BaCaS2 [R-3m] was studied in RPA@r2SCAN, where its heat of formation equals -2.47 eV/atom.
In2Ga2TiN5 [R3m] was studied in DFT-PBEsol, where its D(E) averaged from about 0.2 eV below to about 0.2 eV above EF equals 0.261 states/eV per atom, its spin polarization near the Fermi level equals -3.24 % and its maximum spin magnetic moment on a single atom equals 0.312 Bohr magnetons.
Within r2SCAN+D3(BJ)-ATM, Hf3C2N [P-3m1] is found to have a heat of formation of -1.49 eV/atom.
Within r2SCAN+D3(BJ)-ATM+SOC, BaMgAu2Ga [I-4m2] is found to have a volume per atom of 23.4 Å^3/atom.
Within DD-RSH-CAM, CaO2 (calcium peroxide) [Immm] is found to have a calculated minimum direct band gap of 7.167 eV.
Within DFT-HSE06, Zr2Ti3Ir [R-3m] is found to have a heat of formation of -0.48 eV/atom.
Within DFT-HSE06, La2W4SiGe3C2 [I4mm] (+1.6% uniaxial strain along [110]) is found to have a calculated band gap of 0.00 eV.
Within DFT-PBEsol, Pb3SnSe3Te [R3m] ((0001) in-plane biaxial strain of -1%) is found to have a strain energy of 1.293 meV/atom and a direction-averaged in-plane stress σip (positive for tension) of -0.687 GPa.
In experiments on unstrained BeO (bromellite, P63mc), the band gap is 10.2 eV. wurtzite BeO [P63mc] (+4.5% shear strain between [1-100] and [11-20]) was studied in DFT-HSE06, where its calculated band gap equals 9.47 eV.
Cd4SSe3 [Pmn21] (at 3 GPa) was studied in DFT (LDA), where its calculated minimum direct band gap equals 0.585 eV.
Within evGW0@r2SCAN, AlNbO4 (aluminum niobate) [P2/c] ((100) in-plane biaxial strain of +1%) is found to have a calculated minimum direct band gap of 5.322 eV.
Within DFT-HSE06, TiSiC2 [P3m1] (at p = 3 GPa) is found to have an a-axis length of 3.219 Å, a lattice constant c of 5.059 Å, a volumetric mass density of 3.657 g/cm³, a mean nearest-neighbour distance of 1.903 Å, a shortest C–X distance (X in the first shell) of 1.867 Å and a distance from carbon to the furthest atom in its first coordination sphere of 2.090 Å.
MgCdPd3Si [R3m] was studied in MACE-MPA-0 (machine-learned potential), where its minimum optical phonon frequency ω_min at the Γ point (imaginary modes negative) equals -37.84 1/cm.
Cs3SeO4H [P-43m] was studied in SG4, where its volume per atom equals 25.4 Å^3/atom.
RbBaSb [P4/nmm] was studied in DFT-PBEsol (remark: without LO-TO splitting), where its highest Γ-point phonon frequency equals 102 1/cm.
Within r2SCAN+rVV10, MnFe2In3 [Cmmm] is found to have a heat of formation of 0.11 eV/atom.
BaSb2Al2O7 [R32] ([11-20] axis strained uniaxially by +2.4%) was studied in DFT-PBEsol, where its static k value equals 9.4.
Zn3In [I4/mmm] (on the lattice of Pd3In) was studied in WC, where its D(E) averaged from about 0.2 eV below to about 0.2 eV above EF equals 0.289 states/eV per atom.
Within SevenNet-0 (machine-learned potential), SrCaAu2Al2 [P-3m1] is found to have an elastic constant C44 of 15.88 GPa, a Poisson's ratio (Voigt–Reuss–Hill average) of 0.342, a longitudinal sound velocity vl (polycrystalline) of 3.211 km/s, a shear sound speed (polycrystalline) of 1.575 km/s and a Debye temperature from elastic constants of 181.9 K.
Within DFT-r2SCAN, Be2SiCN4 [I212121] is found to have a heat of formation of -0.77 eV/atom.
SnZrCl6 [R-3] (+1.6% uniaxial strain along [0001]) was studied in DFT-PBEsol (remark: without LO-TO splitting), where its highest Γ-point phonon frequency equals 320 1/cm.
Sn2Ge3C [P3m1] was studied in DFT-PBEsol, where its heat of formation equals 0.41 eV/atom.
Within DFT-r2SCAN, LiCuGa2Se4 [I-42m] (+1% [100] uniaxial strain, lateral dimensions fixed) is found to have a strain energy of 0.540 meV/atom and a tension-positive uniaxial stress of 0.768 GPa.
Within DFT-r2SCAN, CaCuIn2 [Cmcm] (remark: without LO-TO splitting) is found to have a highest Γ-point phonon frequency of 185 1/cm.